[DFT (PBE)] Mg2Sn2As3 (R3m), (11-20)-oriented surface, 10.1 Å thick film: density of states within about 0.2 eV of the Fermi level = 0.157 states/eV per atom